First-principles data

Crystal & Symmetry & Method & Result \\
\hline
TaMn2Ga & P4/mmm & r2SCAN & magnetization M 0.8 μ_B/atom \\
Ag2GeTe3 & Imm2, #44 & PET-OMat-S (machine-learned potential) & lowest optical-branch frequency at the BZ center (negative for an imaginary mode) 27.46 cm-1 \\